First-principles data

With HSE06 on r2SCAN geometries, we obtain for ZnSe:Cl (F-43m, [Cl] = 1.4×10²¹ cm⁻³, 6.25% of the Se sublattice) (without spin-orbit coupling, periodic arrangement of neutral dopant atoms, undoped bulk r2SCAN cell dimensions) (remark: this method missed its lab check) an absorption-edge blueshift of the pristine host in the rigid-band approximation (RBA) at equivalent electron doping of 1.554 eV, a rigid-band electron optical effective mass of the undoped host at equal carrier density of 0.396 m_0 and a bare plasma energy for the same number of electrons in the rigid bands of the undoped host of 2.19 eV.